r2SCAN+U gives Ca3FeRhO6 (R-3c) a K0 of 136 GPa. r²SCAN predicts that tetragonal La2Ni4AsP3 (P-4m2) has a K0 of 136 GPa. r2SCAN+U gives tetragonal Nd2Mo2O7 (I41/a) a K0 of 191 GPa. r²SCAN gives tetragonal Sc3PdAu2 (P4/mmm) a K0 of 118 GPa. r²SCAN predicts that rhombohedral Ca4Ag2Ga (R-3m) has a K0 of 32 GPa. r²SCAN gives tetragonal Y5ScCu4 (P4/mmm) a K0 of 66 GPa. r²SCAN gives Y10Ga3Te3 (P-62m) a K0 of 65 GPa. r²SCAN predicts that Sr2Cu2ZrS5 (C2/m) has a K0 of 63 GPa. r²SCAN predicts that MnFe2AuN (P4/mmm) has a K0 of 185 GPa. r²SCAN gives UOTe (P4/nmm) a K0 of 63 GPa. r²SCAN gives ScIn2S4 (Imma) a K0 of 63 GPa. r2SCAN+rVV10 gives trigonal La3AsTe2 (P-3m1) a K0 of 64 GPa.